Computed values

amorphous organosilicate dielectric (SiCOH) with a CH2 bridge fraction of 0.25 (model composition Si32C16O48H32), one Ar atom, at the top of the barrier in one periodic cell's bottleneck, closest contact 2.33 Å between Ar of the gas and H of the glass, opening centred 1.65 Å from the nearest atom of the undisturbed structure
functional: r2SCAN+rVV10
remark: the glass is a bond-switching model
argon partial charge from Bader analysis: -0.01 e
largest shift in position of a host atom: 0.87 Å
glass-network distortion energy ΔE_dist: 0.23 eV

amorphous SiOCN containing 11 atomic percent hydrogen (modeled as Si40O40N18C10H14), one Ar atom, static, min.-energy site, 1 cell, d(center–nearest atom) = 2.83 Å in pristine glass, min. contact d(Ar···H) = 2.83 Å
functional: r2SCAN+rVV10
remark: the glass is a bond-switching model
argon partial charge from Bader analysis: 0.00 e
largest shift in position of a host atom: 0.01 Å
glass-network distortion energy ΔE_dist: 0.00 eV

cubic copper (Cu) in Fm-3m, Ar in an interstitial position (Ar_{i}), most stable site, Ar takes a site of Cu and pushes that atom out, Ar next to 13 Cu, host Cu displaced off the lattice sites
functional: r²SCAN
net Bader charge of argon: -0.13 e
Bader atomic volume of argon: 14.8 Å³

borosilicate glass with four B to 15 Si (modelled as Si30B8O72), one Ar atom, at one cell's lowest site, centred 3.3 Å from the nearest atom of the undisturbed glass, closest contact Ar to B 3.33 Å, at rest
functional: r2SCAN+rVV10
remark: the glass is a bond-switching model
argon partial charge from Bader analysis: 0.00 e
largest shift in position of a host atom: 0.06 Å
glass-network distortion energy ΔE_dist: 0.00 eV